DFT results

Compound, Symmetry, System, Method, Remark, Result
TaSnSe4, P-3m1, -, LDA, doubtful: it includes the strain energy of another functional's geometry, E_f -0.5 eV/atom
InAlO3, Cc, +1.5% uniaxial strain parallel to [010], PBE, -, cell length a 9.828 Å; b-axis length 6.227 Å; c 5.437 Å; D_calc 4.054 g cm⁻³; mean nearest-neighbour distance 1.840 Å; shortest center-to-vertex distance in the In coordination polyhedron 2.093 Å